First-principles data

Ba2La(CO3)3F in P21/m, (100) surface, ending in 2 O over O, from the bulk band edges | r2SCAN | ionization potential (IP) 6.07 eV
As2O8SrV in C2/m, No. 12, (11-1) facet, O termination above As, O and O, from the bulk band edges | r2SCAN+U | ionization potential (IP) 7.34 eV